DFT results

DFT (LDA) predicts that intermetallic AuAg in P21/m (same cell size and shape as AuIn) (remark: doubtful) has an average Fermi velocity of 10.36 10⁵ m/s.

DFT-r2SCAN gives cubic tungsten carbide (remark: doubtful) an average Fermi velocity of 7.632 10⁵ m/s.